According to PET-MAD-S 1.6 (machine-learned potential), La4TaAs2Te in P2/m, #10 has an average volume per atom of 30.3 Å³/atom.
According to r2SCAN, Hf4AlC2As in P-6m2, #187 has a crystal density of 10.80 g/cm3, a mean nearest-neighbour distance of 2.432 Å, an a of 3.339 Å, a lattice parameter c of 13.38 Å and a ⟨d⟩ from the Al site to its 12 NNs of 3.169 Å.
According to GFN1-xTB (tight binding), Ga2Al2P3Sb in Cm has an elastic-constant Debye temperature TD of 355.1 K.
According to LDA, lead hafnate (PbHfO3) in P4mm, #99 has a conduction-band effective mass of 0.29 m₀.
At the MACE-MPA-0 (machine-learned potential) level, ruthenium aluminum boride (Ru2AlB2) in Cmmm, #65 (remark: doubtful: it relaxed to a cell whose proportions differ from the given one's by over 8%) shows an average volume per atom of 10.3 Å³/atom.
According to PBEsol, lead cadmium telluride (Pb3Cd2Te5) in R-3m, #166 has an average volume per atom of 30.7 Å³/atom.
At the LDA level, zirconium iridium silicide (ZrIr2Si3) in I4/mmm, #139 shows a near-Fermi-level density of states (DOS, window half-width ≈ 0.4 eV) of 0.471 states/eV per atom.
At the optPBE-vdW level, Be2Zn3SSe4 in I-4m2 shows a ΔEf of -0.80 eV per atom.
At the HSE06 level, the Yb-Pd-Pt compound YbPd2Pt in P4/mmm, #123 (-1.6% (001) biaxial strain) shows a mean Fermi velocity ⟨vF⟩ of 2.319 10⁵ m/s, an E(ε) − E(0) of 3.972 meV atom⁻¹ and a direction-averaged in-plane stress σip (positive for tension) of -2.382 GPa.
At the HSE06 level, Bi4SSeTe4 in R3m, #160 (uniaxial strain ε = +2% along [11-20]) shows a theoretical energy band gap of 0.44 eV.
According to mBJ, AlHfTaO6 in P42nm (on the lattice of AlGeTaO6) has a directional harmonic mean hole mass ⟨1/mh*⟩⁻¹ of 1.998 m₀.
According to DSH, Ruddlesden-Popper barium orthostannate in I4/mmm, #139 has a theoretical energy band gap of 5.63 eV.
At the HSE06 level, lanthanum bismuth telluride (La4Bi3Te) in Pmmm, #47 shows a theoretical energy band gap of 0.00 eV.
At the PBEsol level, potassium lanthanum titanium oxide (KLaTi2O6) in Amm2, #38 (constrained to the KLaHf2O6 lattice) shows a conduction-band effective mass of 2.03 m₀.
According to PBEsol, the Fe-Rh-Cu compound FeRhCu2 in P4/mmm, #123 has a C12 of 185.7 GPa, a C13 of 157.2 GPa, a C33 of 244.6 GPa, a C44 of 106.9 GPa, a highest spin magnetic moment among all atomic sites of 2.941 μ_B and a Poisson's ratio (Hill) of 0.342.
At the TM level, BeMgGe2P4 in I-4 shows a ΔEf of -0.24 eV per atom.